Computed values

a-SiO₂/a-InGaZnO₄ stack, O atom (bonded to 1 Ga at 1.89 Å, 1 W at 1.90 Å and 1 In at 2.22 Å; bonded to the added W; 6.3 Å into the amorphous InGaZnO4 from the other interface) at W on Ga's site with added H (charge +3; spin moment 1 μB; 6.8 Å into the amorphous InGaZnO4 from the interface) in a stack by HSE06 ΔSCF (remark: atoms' shifts narrowly missed their lab check; one small model of the interface; the mean of any spin-split line; includes a wider rearrangement of the stack; an unsure alignment) → core-level O 1s binding-energy shift (relative to the same atom without the defect) 1.32 eV
zinc-blende GaAs, Ni interstitial (Niᵢ), in the lowest-lying minimum on its diffusion path by GGA-PBEsol (remark: the same calculation in r2SCAN missed its lab check) → lowest principal value of the elastic dipole (positive if it expands the crystal) (charge 0) 2.2 eV, middle principal value of the elastic dipole (positive if it expands the crystal) (charge 0) 2.2 eV, highest principal value of the elastic dipole (positive if it expands the crystal) (charge 0) 4.9 eV
cubic CoSi₂ (Fm-3m), additional atom of antimony, occupying a Si site after displacing its Si atom by PBEsol + defect scattering theory (remark: not checked against measurements; less reliable, as a host atom has left its site; probably only metastable against splitting into two defects) → residual resistivity in the dilute limit 15.6 μΩ cm per at.%
aqueous cleavage of the Si-O bond of Si(OH)3-OGe(OH)3 (a cluster model of SiGe's oxide) by OH⁻ with N(CH3)4⁺, microsolvated by 3 additional H2O, c(preassociated etchant) = 1 mol/L, associative path by ωB97M-V/SMD//B3LYP-D4 (remark: this method missed its lab check) → Gibbs energy of the reactant complex relative to the separated reactants (25 °C) -27.8 kJ/mol, Gibbs energy of the first transition state relative to the separated reactants (Si-O forms and H transfer, 25 °C) 16.1 kJ/mol, Gibbs energy of the intermediate relative to the separated reactants (adduct, 25 °C) -11.1 kJ/mol, Gibbs energy of the second transition state relative to the separated reactants (Si-O breaks, 25 °C) 7.7 kJ/mol, Gibbs energy of the product complex relative to the separated reactants (25 °C) -16.4 kJ/mol
the gas-phase ligand exchange Ni(acac)2 + Si2H6 → NiH(acac) + CH3C(O)CHC(CH3)OSiH2SiH3, acac: acetylacetonate by ωB97M-V//ωB97X-D3(BJ) (remark: not checked against measurements; a ground state's spin is unsure) → reaction enthalpy at 298 K 132.6 kJ/mol, Gibbs energy of reaction at 100 °C and 1 bar 122.1 kJ/mol, Gibbs energy of reaction at 200 °C and 1 bar 118.9 kJ/mol, Gibbs energy of reaction at 300 °C and 1 bar 115.5 kJ/mol, Gibbs energy of reaction at 400 °C and 1 bar 112.0 kJ/mol
the aqueous cleavage of the Si-O bond of Si(OH)2F-OSi(OH)3 (a cluster model of SiO2) by HF2⁻, 2 further explicit waters, etchant at 1 mol/L, associative path by ωB97M-V/SMD//B3LYP-D4 (remark: this method missed its lab check) → Gibbs energy of the reactant complex relative to the separated reactants (25 °C) -13.0 kJ/mol, Gibbs energy of the first transition state relative to the separated reactants (Si-F forms, 25 °C) 15.6 kJ/mol, Gibbs energy of the intermediate relative to the separated reactants (adduct, 25 °C) -0.1 kJ/mol, Gibbs energy of the second transition state relative to the separated reactants (Si-O breaks and H transfer, 25 °C) 25.4 kJ/mol, Gibbs energy of the product complex relative to the separated reactants (25 °C) -18.7 kJ/mol
wurtzite AlN (P6₃mc), pair made of the Al vacancy and a substitutional Sc impurity at the Al site (V_Al–Sc_Al), net magnetization 2 μB (q = -1), 1 μB (q = -2) by HISS (remark: this method missed its lab check) → transition level above valence band (-1/-2) 2.90 eV, transition level below conduction band (-1/-2) 3.72 eV
ordered Hf₀.₅Zr₀.₅O₂ (Pc), substitutional Pt impurity at the Hf site (Pt_Hf), polar orthorhombic phase, Hf and Zr in alternate (001) planes, charge +1, spin 1/2, about C1 symmetry, nucleus: O with 2 Zr at 2.05 to 2.15 Å and 1 Hf at 2.14 Å, 2.9 Å from the atom with the most spin by HSE → principal ¹⁷O hyperfine value (smallest in size) -0.33 MHz, principal ¹⁷O hyperfine value (middle in size) -0.40 MHz, principal ¹⁷O hyperfine value (largest in size) -7.34 MHz, core-polarization part of the isotropic ¹⁷O hyperfine coupling 1.74 MHz
the reaction Hf(MeCp)2* → Hf(cyclo[C(CH2)CHCHCHCH])(MeCp)* + H* on Hf/N-terminated HfN(100) by harmonic transition-state theory on RPBE//rev-vdW-DF2 (remark: the barrier may be too low, as DFT didn't follow the whole path) → log10 of the forward rate constant in s⁻¹ (200 °C) 5.1, log10 of the forward rate constant in s⁻¹ (300 °C) 6.4, log10 of the forward rate constant in s⁻¹ (400 °C) 7.4
an extra Mg atom in amorphous SiOₓ with x = 1.75, mean over cells' lowest sites by r²SCAN+rVV10 on r²SCAN geometries (remark: not checked against measurements; the glass is a bond-switching model) → transition level above valence band (+2/0) 2.17 eV
gas-phase dissociative electron attachment e⁻ + MnCp(CO)2(NH3) → MnCp(CO)(NH3)⁻ (as loosely held pieces) + CO by ωB97M-V//ωB97X-D3(BJ) (remark: not checked against measurements; the double hybrid and the other functionals disagree; spin-contaminated) → thermochemical threshold energy at 0 K 1.14 eV
amorphous In-Ga-Zn oxide (In:Ga:Zn = 3:1:1), Ga atom (with a share of the trapped electrons; neighbours O at 1.89, 1.91 and 1.95 Å; nearest metal In at 2.66 Å; 1.62 Å from the defect) at an O vacancy holding one H (charge -1; as H on metal; the missing O was bonded to 3 In and 1 Ga; nearest metals Ga at 1.6 Å, In at 1.8 Å, In at 2.3 Å, In at 2.7 Å and In at 3.4 Å) by HSE06 on r²SCAN geometries (remark: such values missed their lab check; a learned potential made the glass; metals trap two of the electrons, and in HSE06 such forms are almost never as stable as charge +1) → quadrupole coupling C_Q of ⁷¹Ga -20.2 MHz, field-gradient asymmetry η 0.89
HfO₂ in the polar orthorhombic Pca2_1 structure with Ca replacing 3.12% of the cations and O vacancies on 1.56% (compensating) and 3.12% (uncompensated) of the O sites, at zero stress, single quasirandom Hf₃₁CaO₆₁ supercell without domain walls, tensor axes: 1 long axis, 3 along P (P = 0 in fluorite) by r²SCAN+rVV10 (remark: not checked against measurements) → piezoelectric constant d33 -2.7 pm/V, piezoelectric constant d31 -1.8 pm/V, piezoelectric constant d32 -1.9 pm/V, piezoelectric constant d15 -2.2 pm/V, piezoelectric constant d24 6.2 pm/V, piezoelectric constant d33,f of a clamped film (along c) -3.93 pm/V
clean monoclinic ZrO₂(-111) slab, W atom (bonded to 6 C) of intact adsorbed W(CO)6, adsorbed at an areal density of 0.75/nm² by r²SCAN on r²SCAN+rVV10 geometries → Bader charge of W (ground state) 1.59 e, Bader charge of W (with the core hole, counting its charge) 1.30 e, adsorbate's gain of Bader electrons with the core hole (which overstates the charge transfer) 0.17
MgO (Fm-3m), Co on Mg's site, charge 0, spin 3/2, about D2h symmetry, nucleus: O with 5 Mg at 2.09 to 2.10 Å and 1 Co at 2.12 Å, 2.12 Å from the atom with the most spin, mean of 2 alike by HSE → net p spin on the atom (in its PAW sphere) 0.037 electrons
3C-SiC (F-43m), pair made of a H interstitial and a substitutional B impurity at the C site (Hᵢ–B_C), 3C polytype, charge +1, spin 1/2, about C2v symmetry, nucleus: C with 4 Si at 1.88 to 1.89 Å, 6.16 Å from the atom with the most spin, mean of 2 alike by PBEsol on HSE06 geometries (remark: probably depends on the cell's size) → isotropic ¹³C hyperfine coupling a 1.66 MHz, axial ¹³C hyperfine coupling b (A∥ = a + 2b) 2.26 MHz, net spin on the atom (in its Voronoi cell) 0.021 electrons
Al2Sc (Fd-3m), interstitial N next to a vacancy of Sc, in a hole beside the vacant site by GGA-PBEsol (remark: not checked against measurements) → formation energy relative to that of another arrangement of the same pair -0.24 eV, formation energy relative to that of N's most stable site (extreme Al-rich limit, where a native defect costs no energy) 1.13 eV, formation energy relative to that of N's most stable site (extreme Sc-rich limit, where a native defect costs no energy) 3.04 eV, formation energy relative to that of N's most stable site (chemical potentials midway between their two extremes) 2.09 eV
interstitial H in amorphous In-W oxide (In:W = 14:1), 156-atom sample no. 4 by HISS (remark: a learned potential made the glass; the activation energy is too high, to judge by measurements on In-Ga-Zn oxides) → long-range migration barrier from the deepest site (charge +1) 1.19 eV
ordinary Si–O bond near the interface between the SiO₂ film and the polar surfaces of GaN, 1.3 Å into the amorphous SiO2 from interface 1, the Ga face, (0001), of GaN against SiO2, total charge 0, reaction: among the atoms of Si-O + HCl, a step that breaks O-H and forms O-H by r²SCAN+rVV10 (remark: one path at one site in one model; not checked against measurements) → energy of the initial state relative to the neutral site alone and HCl in the gas -1.58 eV, energy of the final state relative to the neutral site alone and HCl in the gas -1.78 eV
amorphous In-Zn-O with In:Zn = 1:3, O atom (bonded to 2 In and 2 Zn; 3.88 Å from the defect) at an O vacancy holding one H (charge -1; as H on metal; the missing O was bonded to 1 In and 3 Zn; nearest metals In at 1.7 Å, Zn at 1.9 Å, Zn at 2.0 Å, Zn at 2.2 Å and Zn at 3.1 Å) by HSE06 on r²SCAN geometries (remark: such values missed their lab check; a learned potential made the glass; it may ionize in a larger cell; metals trap two of the electrons, and in HSE06 such forms are almost never as stable as charge +1) → quadrupole coupling C_Q of ¹⁷O -2.24 MHz
gaseous FeF2(CO)4, name: tetracarbonyldifluoroiron by G0W0@ωB97X-D3(BJ)//ωB97X-D3(BJ) (remark: not checked against measurements; a ground state's spin is unsure) → binding energy of occupied level 7 (counted from the highest, with levels of like energy grouped) 12.5 eV, binding energy of occupied level 8 (counted from the highest, with levels of like energy grouped) 12.9 eV, binding energy of occupied level 9 (counted from the highest, with levels of like energy grouped) 13.0 eV, binding energy of occupied level 10 (counted from the highest, with levels of like energy grouped) 16.0 eV, binding energy of occupied level 11 (counted from the highest, with levels of like energy grouped) 16.2 eV, binding energy of occupied level 12 (counted from the highest, with levels of like energy grouped) 17.5 eV
bare Ni(111), ordered monolayer of the carboxylic acid C7HF5O2 (R-COOH → RCOO* + ½ H2, R = pentafluorophenyl), 3.85 molecules per nm², 2 per cell by rev-vdW-DF2 (remark: this kind of calculation missed its lab check) → monolayer thickness (from the uncoated surface's top atom to the molecules', not counting H) 8.0 Å
substitutional F on the O site in amorphous In-Ga-O (In:Ga = 1:1), O site with Ga–O = 1.83 Å and In–O = 2.11, 2.16 Å before defect formation by DD-PBE0 (remark: a learned potential made the glass; not checked against measurements; one site in one model) → Fermi level, counted upwards from the conduction band minimum, at which the ion takes two electrons and parts into a neutral O vacancy and a distant ion (charge +1) 0.26 eV
the reactant complex of the gas-phase ligand exchange Pt(CH3)2F4 + Al(CH3)3 → Pt(CH3)3F3 + Al(CH3)2F, singlet by PW6B95-D3(BJ)//ωB97X-D3(BJ) (remark: not checked against measurements) → enthalpy at 298 K relative to the separated reactants -79.2 kJ/mol